[DFT-LDA] NaH3N3C3O3Cl (#160), (0001) in-plane biaxial strain of -2.25%: volume = 12.2 Å³/atom
[GGA-PBEsol] As1 Ba4 Bi1 O1 (#107): formation energy = -1.54 eV/atom
[optPBE-vdW] Sr2HfS4 (I4/mmm): bulk modulus = 63 GPa
[r2SCAN+SOC] La6N4SeS (C2/m): density of states within about 0.4 eV of the Fermi level = 0.249 states/eV per atom
[GGA-PBEsol] F4 H1 Li5 (#166), (0001) in-plane biaxial strain of +2%: volume = 8.3 Å³/atom
[r2SCAN+D3(BJ)] Pd1 Rb2 S2 (#71): theoretical band gap = 1.33 eV
[r²SCAN] In2AlGaSe4 (P1), +1.6% biaxial strain in the (001) plane, other dimensions held (remark: doubtful: the cell's symmetry or starting geometry may have kept it from a lower structure): energy relative to the unstrained cell = 2.972 meV/atom
[PET-OMAD-S+D3(BJ) (machine-learned potential)] Cu4 K4 S3 Se1 (#44), (010) in-plane biaxial strain of +1.2%: volume = 20.6 Å³/atom
[PET-OMAD-S (machine-learned potential)] Al5 As6 In1 (#21): elastic Debye temperature = 332.4 K
[GGA-PBEsol] YPdCu2 (Fm-3m): volume = 16.0 Å³/atom
[HSEsol] N1 Sc1 Zr1 (#187) (remark: without LO-TO splitting): highest zone-center phonon = 582 cm-1
[GGA-PBEsol] Mg1 O8 P2 Pb1 (#12): lowest optical phonon at the zone centre (negative if imaginary) = 98.98 cm⁻¹
[HSE] Ni2SnSb (R-3m) (remark: doubtful: it relaxed to a cell whose proportions differ from the given one's by over 8%): theoretical band gap = 0.00 eV
[GGA-PBEsol] Mo1 W2 (#65): electron-phonon coupling constant λ = 0.316, electrons' mean free path at 300 K = 15.08 nm
[HSE] Au1 Cs1 Mg1 Te2 (#67) (remark: without LO-TO splitting): highest zone-center phonon = 281 cm-1
[r²SCAN] Hf2 Sb3 Sn1 (#115), (100) biaxial strain, ε_∥ = +2.25%, ε_⊥ = 0: lowest optical phonon at the zone centre (negative if imaginary) = 51.36 cm⁻¹